Calculated properties

cadmium metastannate (CdSnO3) (space group R3c)
functional: DFT (r2SCAN)
me*: 0.19 m0